Simulation summary

Q: What does HSE06 give for the Ga_As defect near the Al2O3/In0.5Ga0.5As(001) interface with cation termination (8.0 Å deep in In0.5Ga0.5As, measured from interface 1 (upper cation-terminated (001) face of In0.5Ga0.5As against Al2O3), 2 Ga + 2 In neighbours) (remark: one site in one model)?
A: The spin-only total magnetic moment of the supercell, charge state +2 is 0.00 Bohr magnetons, the distance from the Ga atom to its nearest bonded neighbour, Ga, charge state +2 is 2.423 Å and the net atomic charge on the Ga atom from IAO population analysis, charge state +2 is 0.04 e.

Task: estimate the HSE06 result for interstitial O near the interface of orthorhombic HfO2(100) on amorphous SiO2 (0.1 Å into the orthorhombic HfO2 from interface 1, bonded to 4 Hf at charge +1, bonded to 3 Hf at charge -2) (remark: one site in one model; its depth differs with its charge).
Answer: spin-only total magnetic moment of the supercell, charge state -2 0.00 Bohr magnetons, shortest bond length of the O atom, to Hf, charge state -2 1.993 Å and net atomic charge on the O atom from IAO population analysis, charge state -2 -0.73 e

Q: What does HSE06 give for Zr on B's site in free-standing monolayer h-BN (remark: such sites, shapes and spins missed their lab check)?
A: The total spin moment, charge state +1 is 0.0 Bohr magnetons, the distance from Zr to the nearest N atom, charge state q = +1 is 1.94 Å, the Bader charge of Zr for the defect in charge state +1 is 2.26 e, the total spin moment, charge state 0 is 1 Bohr magnetons, the distance from Zr to the nearest N atom, charge state q = 0 is 1.99 Å and the Bader charge of Zr for the defect in charge state 0 is 1.73 e.

Task: estimate the HSE06 result for interstitial Cu near the interface of amorphous Al2O3 on amorphous InGaZnO4 (1.2 Å into the amorphous InGaZnO4 from interface 1, bonded to 4 O at charge +3, bonded to 3 O at charge +1) (remark: one site in one model).
Answer: spin-only total magnetic moment of the supercell, charge state +2 1 Bohr magnetons, shortest bond length of the Cu atom, to O, charge state +2 1.906 Å, net atomic charge on the Cu atom from IAO population analysis, charge state +2 1.30 e and Hirshfeld spin population of the most spin-polarized atom, Cu, charge state +2 0.68 Bohr magnetons